Computed values

* Hf2SnS5Se, V substituting for Hf (next to 6 S) in a sheet, 1 in 6: HSEsol ionization potential 6.80 eV
* Mg2CdZn2O5 (space group R-3m), neutral Cd-on-Mg antisite, 40-atom cell: r2SCAN meta-GGA average outward displacement of the defect's nearest neighbors 0.118 Å, maximum host-atom displacement Δr_max 0.122 Å
* MnCo2Se6 (space group C2/m, no. 12), two-dimensional crystal, 2-layer slab: rVV10 net magnetic moment μ 0.31 μB/atom
* (001) TaPt3Ni surface (space group C2/c, no. 15), 4.4 Å thick: HSE12s density of states within about 0.2 eV of the Fermi energy 0.570 states/eV per atom
* (110) MnPtCuAl surface (space group F-43m, no. 216), 4.2 Å thick: HSE06 hybrid DFT calculated Eg 0.00 eV
* SrRuRhP2 (space group I-4m2, no. 119), Hf_{Sr}, 1/5 substitution: DFT (PBEsol) density of states within about 0.4 eV of the Fermi energy 0.447 states/eV per atom
* MgLa2Si2 (space group P4/mbm, no. 127), Ca_{La}, 1/12 substitution: r2SCAN meta-GGA (remark: doubtful: it includes the strain energy of another functional's geometry) substitutional energy 0.72 eV
* Zr2NbVO8F2 (space group Cm): mTASK (remark: doubtful) me* 2.03 m_e
* Ba2NiCu (space group R3m, no. 160): r2SCAN meta-GGA heat of formation 0.00 eV atom⁻¹
* (001) MgPb6S7 surface (space group C2/m, no. 12), 9.1 Å thick: DFT (PBEsol) calculated Eg 1.21 eV
* MgAg2MnO4 (space group P2/m, no. 10), V_{Mn}×, pure-element reservoirs, 32-atom supercell: r2SCAN meta-GGA E_f 9.91 eV
* SrAg2S2 (space group I41/amd), neutral Ag vacancy, 30-atom cell, from the pure elements: PBEsol+D3 (remark: doubtful: it includes the strain energy of another functional's geometry) E_f 1.71 eV
* ScIrO4 (space group P21/c), (010) surface, 7.6 Å film: HSE06 hybrid DFT (remark: doubtful) calculated Eg 0.42 eV
* TaRuPt4 (space group F-43m): DFT (PBEsol) heat of formation 0.01 eV atom⁻¹
* (100) K3OBr surface (space group P4/mbm, no. 127), 10.9 Å thick: DFT (PBEsol) ionization potential 1.68 eV
* CaCu2As2 (space group Cmme, no. 67), Ag_{Cu} (5-fold site), 1/12 substitution: HSE06 hybrid DFT substitutional energy 0.56 eV
* Sr2Zn5Ge3 (space group Cmm2, no. 35), Li_{Zn} (next to 1 Ge and 4 Zn), 1/15 substitution: PET-MAD-S 1.6 (machine-learned potential) substitutional energy 0.33 eV
* Cs2PtF4BrCl (space group I4mm): r2SCAN meta-GGA direction-averaged hole mass mh (harmonic mean) 2.009 m_e
* (100) K2MgGeS4 surface (space group I-42m, no. 121), 11.4 Å thick: HSE06 hybrid DFT surface energy σ 0.23 J/m^2
* Ba4La3YTe8 (space group R-3m), Sr substituting for Ba (site 1 of 2), 1 in 8: r2SCAN+D3(BJ)+SOC (remark: doubtful: it includes the strain energy of another functional's geometry) substitutional energy 0.41 eV
* Sc6Ru5 (space group Immm, no. 71): WC density of states within about 0.4 eV of the Fermi energy 0.738 states/eV per atom
* Si3GeS8 (space group I-42m): HSE06+D3(BJ) me* 0.52 m_e
* Cr2MoVN4 (space group P-6m2, no. 187), Al_{Cr}, 25% Al doping: DFT-LDA density of states within about 0.4 eV of the Fermi energy 0.457 states/eV per atom
* Ti2MoC2Si (space group P-6m2, no. 187), Ti_{i}×, 48 atoms/cell: DFT (PBEsol) density of states within about 0.4 eV of the Fermi energy 0.393 states/eV per atom